DFT results

amorphous In-Ga-Zn oxide (In:Ga:Zn = 2:3:1), O atom (bonded to 3 In; 3.31 Å from the defect) at an O vacancy holding one H (charge -1; as H on metal; the missing O was bonded to 2 In and 2 Ga; nearest metals Ga at 1.8 Å, In at 2.4 Å, Ga at 2.5 Å, In at 3.1 Å and In at 3.3 Å)
functional: r2SCAN meta-GGA
remark: not checked against measurements; a learned potential made the glass; it may ionize in a larger cell; metals trap two of the electrons, and in HSE06 such forms are almost never as stable as charge +1; without the cell's charged background, about 0.2 eV higher per unit of positive charge; with the core hole its sign may differ
initial-state O 1s core-level binding energy shift relative to the O average in the defect-free film: -0.32 eV
O 1s binding energy shift without final-state effects, relative to the same atom in the absence of the defect: 0.09 eV

In-Ga-O in the amorphous phase (In:Ga at. ratio 1:2), O atom (of a hydroxyl; neighbours Ga at 1.92 Å (which has 5 O), In at 2.10 Å (5 O); H at 0.971 Å; 0.97 Å from the defect) at interstitial H (charge +1; as a hydroxyl; nearest metals Ga at 2.4 Å, In at 2.6 Å, Ga at 3.1 Å, Ga at 3.2 Å and In at 3.2 Å)
functional: r2SCAN meta-GGA
remark: not checked against measurements; a learned potential made the glass; includes a lasting rearrangement of the glass; without the cell's charged background, about 0.2 eV higher per unit of positive charge; with the core hole its sign may differ
initial-state O 1s core-level binding energy shift relative to the O average in the defect-free film: 0.76 eV
O 1s binding energy shift without final-state effects, relative to the same atom in the absence of the defect: 1.72 eV

Ga-Zn-O in the amorphous phase (Ga:Zn at. ratio 1:1), O atom (bonded to 2 Ga and 2 Zn; 2.79 Å from the defect) at an O vacancy holding two H (charge 0; as two H on metals; the missing O was bonded to 2 Ga and 1 Zn; nearest metals Ga at 1.8 Å, Ga at 2.1 Å, Zn at 2.1 Å, Ga at 3.5 Å and Zn at 3.7 Å)
functional: r2SCAN meta-GGA
remark: not checked against measurements; a learned potential made the glass; with the core hole its sign may differ
initial-state O 1s core-level binding energy shift relative to the O average in the defect-free film: 0.51 eV
O 1s binding energy shift without final-state effects, relative to the same atom in the absence of the defect: -0.04 eV

In-Zn-O in the amorphous phase (In:Zn at. ratio 1:2), O atom (of a hydroxyl; neighbours Zn at 1.96 Å (which has 4 O), Zn at 2.00 Å (5 O), In at 2.20 Å (6 O); H at 0.993 Å; 0.99 Å from the defect) at two interstitial H from a split H2 (charge 0; as one H on metal and a hydroxyl; the metals nearest to either H are Zn at 1.6 Å, Zn at 2.4 Å, Zn at 2.4 Å, Zn at 2.5 Å and In at 2.6 Å)
functional: r2SCAN meta-GGA
remark: not checked against measurements; a learned potential made the glass; with the core hole its sign may differ
initial-state O 1s core-level binding energy shift relative to the O average in the defect-free film: 0.91 eV
O 1s binding energy shift without final-state effects, relative to the same atom in the absence of the defect: 1.13 eV

In-Ga-O in the amorphous phase (In:Ga at. ratio 1:1), O atom (bonded to 1 In and 2 Ga; 3.96 Å from the defect) at an O vacancy (charge +2; the missing O was bonded to 3 In; nearest metals In at 2.7 Å, In at 2.7 Å, Ga at 2.8 Å, In at 2.9 Å and In at 3.2 Å)
functional: r2SCAN meta-GGA
remark: not checked against measurements; a learned potential made the glass; without the cell's charged background, about 0.2 eV higher per unit of positive charge; with the core hole its sign may differ
initial-state O 1s core-level binding energy shift relative to the O average in the defect-free film: 0.25 eV
O 1s binding energy shift without final-state effects, relative to the same atom in the absence of the defect: 0.14 eV

amorphous In-Ga-Zn-O (In:Ga:Zn = 2:1:2), O atom (bonded to 3 In; 2.92 Å from the defect) at an O vacancy holding one H (charge -1; as H on metal; the missing O was bonded to 3 In and 1 Ga; nearest metals Ga at 1.8 Å, In at 2.2 Å, In at 2.4 Å, In at 2.5 Å and Ga at 3.4 Å)
functional: r2SCAN meta-GGA
remark: not checked against measurements; a learned potential made the glass; it may ionize in a larger cell; metals trap two of the electrons, and in HSE06 such forms are almost never as stable as charge +1; without the cell's charged background, about 0.2 eV higher per unit of positive charge; with the core hole its sign may differ
initial-state O 1s core-level binding energy shift relative to the O average in the defect-free film: -0.11 eV
O 1s binding energy shift without final-state effects, relative to the same atom in the absence of the defect: 0.05 eV

amorphous InGaZnO4 quenched at 3 K/ps, O atom (bonded to 1 In and 3 Zn; 3.73 Å from the defect) at interstitial H (charge +1; as a hydroxyl; nearest metals Ga at 2.2 Å, Zn at 2.4 Å, Zn at 2.4 Å, Zn at 2.5 Å and In at 2.7 Å)
functional: r2SCAN meta-GGA
remark: not checked against measurements; a learned potential made the glass; without the cell's charged background, about 0.2 eV higher per unit of positive charge; with the core hole its sign may differ
initial-state O 1s core-level binding energy shift relative to the O average in the defect-free film: 0.11 eV
O 1s binding energy shift without final-state effects, relative to the same atom in the absence of the defect: 0.45 eV

amorphous Ga-Zn oxide (Ga:Zn = 5:1), O atom (bonded to 3 Ga; 3.09 Å from the defect) at an O vacancy (charge +2; the missing O was bonded to 3 Ga and 1 Zn; nearest metals Ga at 1.9 Å, Ga at 2.3 Å, Zn at 2.5 Å, Ga at 2.8 Å and Ga at 3.0 Å)
functional: r2SCAN meta-GGA
remark: not checked against measurements; a learned potential made the glass; includes a lasting rearrangement of the glass; without the cell's charged background, about 0.2 eV higher per unit of positive charge; with the core hole its sign may differ
initial-state O 1s core-level binding energy shift relative to the O average in the defect-free film: 0.32 eV
O 1s binding energy shift without final-state effects, relative to the same atom in the absence of the defect: -0.27 eV

Ga-Zn-O in the amorphous phase (Ga:Zn at. ratio 1:5), O atom (bonded to 4 Zn; 2.62 Å from the defect) at interstitial H (charge +1; as a hydroxyl; nearest metals Zn at 2.4 Å, Zn at 2.4 Å, Zn at 2.5 Å, Zn at 2.6 Å and Zn at 2.8 Å)
functional: r2SCAN meta-GGA
remark: not checked against measurements; a learned potential made the glass; includes a lasting rearrangement of the glass; without the cell's charged background, about 0.2 eV higher per unit of positive charge; with the core hole its sign may differ
initial-state O 1s core-level binding energy shift relative to the O average in the defect-free film: -0.09 eV
O 1s binding energy shift without final-state effects, relative to the same atom in the absence of the defect: -0.01 eV

amorphous In-Ga oxide (In:Ga = 2:1), O atom (bonded to 2 In and 1 Ga; 3.77 Å from the defect) at an O vacancy holding one H (charge +1; as H on metal; the missing O was bonded to 4 In; nearest metals In at 2.0 Å, In at 2.2 Å, In at 2.3 Å, In at 2.6 Å and In at 3.6 Å)
functional: r2SCAN meta-GGA
remark: not checked against measurements; a learned potential made the glass; without the cell's charged background, about 0.2 eV higher per unit of positive charge; with the core hole its sign may differ
initial-state O 1s core-level binding energy shift relative to the O average in the defect-free film: -0.48 eV
O 1s binding energy shift without final-state effects, relative to the same atom in the absence of the defect: 0.10 eV

amorphous In-Ga-Zn-O (In:Ga:Zn = 3:2:1), O atom (bonded to 1 In, 1 Ga and 1 Zn; 3.51 Å from the defect) at an O vacancy (charge +2; the missing O was bonded to 1 In and 2 Ga; nearest metals Ga at 1.9 Å, Ga at 2.1 Å, In at 2.1 Å, In at 3.3 Å and Ga at 3.5 Å)
functional: r2SCAN meta-GGA
remark: not checked against measurements; a learned potential made the glass; includes a lasting rearrangement of the glass; without the cell's charged background, about 0.2 eV higher per unit of positive charge; with the core hole its sign may differ
initial-state O 1s core-level binding energy shift relative to the O average in the defect-free film: -0.38 eV
O 1s binding energy shift without final-state effects, relative to the same atom in the absence of the defect: 0.12 eV

In-Zn-O in the amorphous phase (In:Zn at. ratio 2:1), O atom (bonded to 3 In and 1 Zn; to 2 In and 1 Zn without the defect; 2.95 Å from the defect) at interstitial H (charge -1; as H on metal; nearest metals In at 1.8 Å, In at 1.9 Å, In at 3.0 Å, In at 3.4 Å and Zn at 3.7 Å)
functional: r2SCAN meta-GGA
remark: not checked against measurements; a learned potential made the glass; usually not the lowest form at this charge; includes a lasting rearrangement of the glass; without the cell's charged background, about 0.2 eV higher per unit of positive charge; with the core hole its sign may differ
initial-state O 1s core-level binding energy shift relative to the O average in the defect-free film: 0.06 eV
O 1s binding energy shift without final-state effects, relative to the same atom in the absence of the defect: 0.24 eV

amorphous Ga-Zn oxide (Ga:Zn = 2:1), O atom (bonded to 1 Ga and 2 Zn; 2.85 Å from the defect) at an O vacancy (charge 0; the missing O was bonded to 3 Ga; nearest metals Ga at 1.4 Å, Ga at 1.5 Å, Ga at 2.8 Å, Ga at 3.4 Å and Ga at 3.6 Å)
functional: r2SCAN meta-GGA
remark: not checked against measurements; a learned potential made the glass; includes a lasting rearrangement of the glass; with the core hole its sign may differ
initial-state O 1s core-level binding energy shift relative to the O average in the defect-free film: -0.83 eV
O 1s binding energy shift without final-state effects, relative to the same atom in the absence of the defect: -0.30 eV

amorphous In-Ga-Zn-O (In:Ga:Zn = 1:3:6), O atom (neighbours Zn at 2.04 Å (which has 4 O), Ga at 2.07 Å (5 O), In at 2.17 Å (5 O), In at 2.24 Å (6 O)), undefected host, quenched structure no. 6
functional: r2SCAN meta-GGA
remark: not checked against measurements; a learned potential made the glass
initial-state O 1s core-level binding energy shift relative to the O average in the defect-free film: -0.04 eV

amorphous In-Ga-Zn-O (In:Ga:Zn = 5:1:3), O atom (neighbours Zn at 1.97 Å (which has 4 O), Zn at 2.10 Å (5 O), In at 2.10 Å (6 O), In at 2.15 Å (5 O)), undefected host, quenched structure no. 6
functional: r2SCAN meta-GGA
remark: not checked against measurements; a learned potential made the glass
initial-state O 1s core-level binding energy shift relative to the O average in the defect-free film: -0.02 eV

amorphous In-Ga oxide (In:Ga = 1:5), O atom (bonded to 1 In and 2 Ga; 3.41 Å from the defect) at an O vacancy (charge 0; the missing O was bonded to 1 In and 2 Ga; nearest metals Ga at 1.5 Å, Ga at 1.7 Å, In at 2.2 Å, Ga at 3.5 Å and Ga at 3.6 Å)
functional: r2SCAN meta-GGA
remark: not checked against measurements; a learned potential made the glass; with the core hole its sign may differ
initial-state O 1s core-level binding energy shift relative to the O average in the defect-free film: -0.37 eV
O 1s binding energy shift without final-state effects, relative to the same atom in the absence of the defect: -0.09 eV